{"formula": "C at the Mo/TiN coincidence phase boundary, (110) plane of Mo against the N-terminated (111) plane of TiN", "case": "0.98 nm² of interface per solute atom, surface cell ratio 14:13, relative rotation 0.8°, residual TiN strain 0.2% / -2.7%", "xc": "r²SCAN", "remark": "not checked against measurements; an idealized interface, with no sites tried inside the TiN", "segregation energy at the most stable site, relative to an interstitial site in bulk Mo (negative = favorable segregation) [eV]": -1.72}
{"formula": "C at the Σ17 (530)[001] symmetric tilt grain boundary in bcc Mo", "case": "one solute atom per 0.87 nm²", "xc": "GGA-PBEsol", "remark": "the same calculation in r2SCAN missed its lab check", "segregation energy at the most stable site, relative to an interstitial site in bulk Mo (negative = favorable segregation) [eV]": -2.22}